Computed values

Crystal	Case	Method	Computed band gap [eV]
ordered NiSe0.5Te0.5	two-dimensional (2D) nanosheet, +1.2% uniaxial strain along the shortest lattice vector	GGA-PBEsol	0.0